Computed values

With transition-state theory on PBEsol with r²SCAN+rVV10's prefactor, we obtain for V/Al(100) (single adatom) (remark: the same calculation in r2SCAN+rVV10 missed its lab check on barriers; the prefactor is assumed, and may be tenfold off; only a scale, as the barrier is under 3 kT) a rate per path of exchange with a surface atom (400 °C) of 3.1e+11 s⁻¹.
With transition-state theory on r²SCAN+rVV10, we obtain for a lone Co adatom on the Pb-alloyed Cu(111) surface, with Pb in 25% of top-layer sites (remark: not checked against measurements; the added element's arrangement is assumed; the prefactor is assumed, and may be tenfold off) a rate per path of exchange with a surface atom (25 °C) of 5.2e-06 s⁻¹, a rate per path of exchange with a surface atom (100 °C) of 0.019 s⁻¹, a rate per path of exchange with a surface atom (250 °C) of 220 s⁻¹ and a rate per path of exchange with a surface atom (400 °C) of 40000 s⁻¹.
With transition-state theory on PBEsol, we obtain for a lone Nb ad-atom on Mo(100) (remark: the same calculation in r2SCAN+rVV10 missed its lab check on barriers; the prefactor is assumed, and may be tenfold off) a rate per path of exchange with a surface atom (25 °C) of 5.3e-14 s⁻¹, a rate per path of exchange with a surface atom (100 °C) of 8.1e-09 s⁻¹, a rate per path of exchange with a surface atom (250 °C) of 0.0066 s⁻¹ and a rate per path of exchange with a surface atom (400 °C) of 13 s⁻¹.
Calculations on W/Ti(0001) (single adatom, 1.5% biaxial tensile strain) with transition-state theory on r²SCAN+rVV10 (remark: not checked against measurements; functionals disagree on its spin; the prefactor is assumed, and may be tenfold off) yield a rate per path of exchange with a surface atom (25 °C) of 0.044 s⁻¹, a rate per path of exchange with a surface atom (100 °C) of 39 s⁻¹, a rate per path of exchange with a surface atom (250 °C) of 94000 s⁻¹ and a rate per path of exchange with a surface atom (400 °C) of 7.6e+06 s⁻¹.
Calculations on a lone W adatom on the Cr-alloyed Ta(110) surface, with Cr in 25% of top-layer sites with transition-state theory on r²SCAN+rVV10 with PBEsol's prefactor (remark: not checked against measurements; the added element's arrangement is assumed; the prefactor is assumed, and may be tenfold off) yield a rate per path of exchange with a surface atom (25 °C) of 5.9e-07 s⁻¹, a rate per path of exchange with a surface atom (100 °C) of 0.0032 s⁻¹, a rate per path of exchange with a surface atom (250 °C) of 56 s⁻¹ and a rate per path of exchange with a surface atom (400 °C) of 13000 s⁻¹.